| compound | symmetry | method | Sb–neighbour distance averaged over the 6 closest atoms [Å] | Bi–neighbour distance averaged over the 6 closest atoms [Å] |
|---|---|---|---|---|
| monoclinic BiSbSSeTe | Pm, no. 6 | HSE06+D3 | 2.918 | 2.936 |